Calculated properties

Formula & Space group & Method & Remark & Excess enthalpy over a mechanical mixture of Immm Sr2CuO3 and Immm Pb2CuO3 [meV/atom] \\
\hline
SrPbCuO3 & #15 & MACE-MPA-0 (machine-learned potential) & doubtful: the cell and its end members may not have kept one structure & -7.747 \\